When VRu3Ta2N6 [No. 187] (in the unit cell of Ta2Nb3VN6) is calculated with r2SCAN, the density of states within about 0.4 eV of the Fermi energy is 0.755 states/eV per atom. When Sc3In2P4N [No. 8] is calculated with PBEsol, the density of states within about 0.4 eV of the Fermi energy is 0.226 states/eV per atom. We ran r2SCAN-L on Mo6IrPt [Pm-3] and found that its density of states within about 0.4 eV of the Fermi energy is 1.132 states/eV per atom and its energy relative to the composition-weighted average of Mo3Ir and Mo3Pt in their Pm-3n forms is 8.611 meV per atom. We ran r2SCAN+SOC on Ga7PBi6 [No. 119] and found that its density of states within about 0.4 eV of the Fermi energy is 0.111 states/eV per atom. We ran HSE06 on FeSi4 [No. 69] and found that its density of states within about 0.4 eV of the Fermi energy is 0.253 states/eV per atom. When Cr3Fe3Ir2N2 [Fmmm] is calculated with HSE06, the density of states within about 0.4 eV of the Fermi energy is 0.406 states/eV per atom, the spin polarisation near the Fermi level is -4.17 % and the maximum site-projected spin moment is 3.452 μ_B. When Ag8B3C [No. 221] is calculated with mBEEF, the density of states within about 0.4 eV of the Fermi energy is 0.426 states/eV per atom. When D022 VAl3 [I4/mmm] is calculated with HSE06, the density of states within about 0.4 eV of the Fermi energy is 0.179 states/eV per atom. We ran LDA on PtTe [No. 63] and found that its density of states within about 0.4 eV of the Fermi energy is 0.538 states/eV per atom. When Pd2InF8 [C2/m] (+1% uniaxial strain along [010], other dimensions held) is calculated with optB88-vdW, the density of states within about 0.4 eV of the Fermi energy is 0.242 states/eV per atom. We ran r2SCAN on Al3Ni2Ti [No. 123] and found that its density of states within about 0.4 eV of the Fermi energy is 0.530 states/eV per atom. We ran LDA on ScTeSe [Cm] and found that its density of states within about 0.4 eV of the Fermi energy is 0.214 states/eV per atom and its energy relative to the composition-weighted average of ScSe2 and ScTe2 in their C2/m forms is 30.01 meV per atom. When Cu2Zr8InMg [No. 139] is calculated with LDA (VWN), the density of states within about 0.4 eV of the Fermi energy is 0.871 states/eV per atom. We ran r2SCAN+rVV10 on Al2Pt2Rh [No. 12] and found that its density of states within about 0.4 eV of the Fermi energy is 0.221 states/eV per atom. When Sr3Ca3As4P2 [No. 189] is calculated with PBEsol, the density of states within about 0.4 eV of the Fermi energy is 0.105 states/eV per atom, the VRH shear modulus G is 28.47 GPa, the Hill Young's modulus EH is 71.30 GPa, the elastic constant C11 is 88.94 GPa, the elastic constant C12 is 37.26 GPa and the elastic constant C13 is 26.61 GPa. When ordered LaAl0.5Ga0.5 [No. 6] is calculated with HSE03, the density of states within about 0.4 eV of the Fermi energy is 0.895 states/eV per atom and the maximum zone-centre vibrational frequency of the computational cell is 272.4 1/cm.